Calculated properties

| formula | symmetry | case | functional | remark | result |
|---|---|---|---|---|---|
| PbCO2Cl | C2/m, monoclinic | +2% biaxial strain in the (010) plane | r2SCAN meta-GGA | doubtful: two programs disagree under PBEsol | static dielectric constant 27.3 |
| Hf4CN | I-4m2, tetragonal | - | PET-OMAD-S (machine-learned potential) | without LO-TO splitting | highest zone-center phonon 614 cm-1 |
| V3Zn6Al2Ga | C2/m, monoclinic | at 2 GPa | r2SCAN meta-GGA | - | density of states within about 0.4 eV of the Fermi level 0.326 states/eV per atom |
| ZnCdSe2 | P4/mmm, tetragonal | - | DFT (PBEsol) | - | density of states within about 0.2 eV of the Fermi level 0.320 states/eV per atom; mean Fermi velocity 4.150 10⁵ m/s |
| In3AlP2As2 | P3m1, trigonal | - | DFT (PBEsol) | - | volume 25.4 Å³/atom |
| RbCu3Se2 | P-3m1 | - | DFT (PBEsol) | - | elastic Debye temperature 168.8 K |
| VFeCoZn | F-43m, cubic | - | PBEsol+SOC | - | density of states within about 0.2 eV of the Fermi level 0.303 states/eV per atom |
| NaCu2PSeS3 | Cm, monoclinic | - | PET-OMAD-S (machine-learned potential) | - | formation energy -0.46 eV/atom |